First-principles data

Ba2CdO6Sb in Fm-3m, cubic / DFT-PBEsol / E_f -1.94 eV per atom
AlAsGa4N4 in I-4m2, tetragonal, at 20 GPa / HSE12 / near-Fermi-level density of states (DOS, window half-width ≈ 0.2 eV) 0.022 states/eV per atom